Computed values

According to r2SCAN+D3(BJ), TaMoSe4 (Cm) has a mean layer spacing of 6.430 Å.

According to HSE06 hybrid DFT, substitutional calcium on the nickel site (Ca_Ni) in LaNiO3 (R-3c) (substituted fraction x = 1/8) has an electronic DOS in a window of about ±0.4 eV centered on the Fermi energy of 0.001 states/eV per atom, a M_tot per cell of 6 μ_B and a max. atomic spin moment ms of 1.655 μ_B.

According to HSE06 hybrid DFT, the (11-20) facet of NiBiTe (P3m1) (t_film = 8.0 Å) (remark: doubtful: it includes the strain energy of another functional's geometry) has a surface energy of 0.58 J/m².

According to GGA-PBEsol, Rh6Ni5 (P-1) has a formation energy from the elements of 0.04 eV atom⁻¹.

According to HSE06 hybrid DFT, the (100) facet of TaWO4 (Pmn21) (t_film = 8.3 Å) has a theoretical band gap of 0.00 eV.

At the BLYP level, Ti8O15 (P-1) (remark: doubtful: it includes the strain energy of another functional's geometry) shows a formation energy from the elements of -3.17 eV atom⁻¹. When Ti8O15 (P-1) is measured, the formation enthalpy is -7105 kJ/mol (298 K).

At the optPBE-vdW level, the (100) surface of AcOCl (P4/nmm) (8.4 Å film) shows a VBM depth below vacuum of 5.57 eV.

According to r2SCAN meta-GGA, substitutional tin on the aluminum site (Sn_Al) in Sr3NiAl3Ge2 (P-62m) (5.56% Sn doping) has an electronic DOS in a window of about ±0.4 eV centered on the Fermi energy of 0.397 states/eV per atom.

At the r2SCAN+rVV10 level, Sc3TiN4 (Pm-3m) shows an electronic DOS in a window of about ±0.4 eV centered on the Fermi energy of 0.168 states/eV per atom.

At the r2SCAN meta-GGA level, the (10-10) facet of RuZn2Si (P63/mmc) (t_film = 6.9 Å) shows a work function Φ of 4.19 eV.

According to r2SCAN meta-GGA, N substituting for O in La2BiO2 (I4/mmm) (1 in 10) has an electronic DOS in a window of about ±0.4 eV centered on the Fermi energy of 0.167 states/eV per atom.

At the GGA-PBEsol level, a neutral vacant sulfur site (Va_S) (site 3 of 3) in Ba2UCu2S5 (C2/m) (30-atom supercell, referenced to the pure elements) shows a formation energy E_f of 4.29 eV.